α-cristobalite SiO2(101) with 4.9 single silanols per nm², C atom (in C3H7Cl2Si; bonded to 3 H and C) of the adsorbed product of the step O-H* + Si(nPr)Cl3 → O-Si(nPr)Cl2* + HCl, coverage 0.61 per nm² by r2SCAN on r2SCAN+rVV10 geometries (remark: the product may have lower forms) → Bader charge of C (ground state) 0.05 e, Bader charge of C (with the core hole, counting its charge) -1.10 e, adsorbate's gain of Bader electrons with the core hole (which overstates the charge transfer) 0.05